Computed values

According to r2SCAN+SOC, Hf₃NbN₄ (hafnium niobium nitride) [P6̄m2, #187] has an E_form of -1.7 eV atom⁻¹.
At the PET-MAD-S 1.6 (machine-learned potential) level, LaAuN (lanthanum gold nitride) [P4/nmm, #129] shows an E_form of -1.0 eV atom⁻¹.
At the r2SCAN level, Cd₂Hg₃S₅ (cadmium mercury sulfide) [R3m, #160] shows an E_form of -0.5 eV atom⁻¹.
According to r2SCAN, B₂NP [R3m, #160] has an E_form of -0.3 eV atom⁻¹.